## Sr2AuSb [Amm2]
PBEsol+D3(BJ) results
remark: doubtful: it includes the strain energy of another functional's geometry
energy relative to the Fm-3m structure: 72.37 meV/atom